Calculated properties

ZrSiO4 (I-4m2)
functional: DFT-PBE
D_calc: 4.340 g/cm³
avg. NN distance rNN: 1.845 Å
a-axis length: 3.753 Å
c-axis length: 9.958 Å
average distance from the Si site to its 6 nearest neighbors: 1.850 Å
measured: ZrSiO4 (zircon, I41/amd): density = 4.65 g/cm³ (high-type zircon)

MgSn2O4 (C2/m)
functional: DFT (LDA)
D_calc: 5.956 g/cm³
avg. NN distance rNN: 2.036 Å
a-axis length: 13.03 Å
b-axis lattice constant: 3.124 Å
c-axis length: 10.14 Å
lattice angle β of the conventional cell: 118.3 degrees